First-principles data

formula  theory  remark  result
Ir(001) on SnO2(101) (rutile structure)  r2SCAN+rVV10 with HSE06 band edges  -  φ_Bn 0.41 eV
AuAl2/BP(110) Schottky contact  r2SCAN with HSE06 band edges  this method failed a lab check: a barrier's change between two contacts on one III–V crystal; this method failed a lab check: a barrier's change between two nitrides or other such compounds on Si or Ge  φ_Bn 1.42 eV; φ_Bp 0.52 eV